Computed values

- W(110) (clean surface), O atom (bonded to 3 W of the surface) of reacted CO2 (split into CO (on W) and O (on W)), adsorbed at an areal density of 0.88/nm²: PBEsol ΔSCF on r²SCAN+rVV10 geometries (remark: its lab check passed, but had no case like this; other products may be lower) core-level O 1s binding energy (from the Fermi level, calibrated to one measured line) 530.84 eV